reaction of H3O⁺(aq) with the SiO2 model cluster Si(OSiH3)(OH)2-OSiH3 that hydrolyzes the Si–O bond, no added explicit water, 1 mol L⁻¹ etchant, associative reaction path by r2SCAN-D4/SMD//B3LYP-D4 (remark: this method missed its lab check; with so few waters the barrier may be far off) -> Gibbs energy barrier at 25 °C (largest rise from the reactants or any minimum reached first) 84.0 kJ/mol, log10 of the Eyring rate per bond in s⁻¹ (25 °C, 1 mol/L of etchant) -1.9
the aqueous cleavage of the Sn-N bond of SnF3-NHSn(OH)3 (a cluster model of the oxidised surface of a nitride of Sn) by water, 3 further explicit waters, in pure water, hydrolysis by r2SCAN-D4/SMD//B3LYP-D4 (remark: this method missed its lab check; the metal has fewer neighbors than in many solids, so may react far more easily than its film; the metal may hold too few waters; ωB97M-V's barriers on metals are below measured ones; forms with a further bridge, which can be much lower, were left out) -> Gibbs energy barrier at 25 °C (largest rise from the reactants or any minimum reached first) 90.0 kJ/mol, log10 of the Eyring rate per bond in s⁻¹ (25 °C, in pure water) -3.0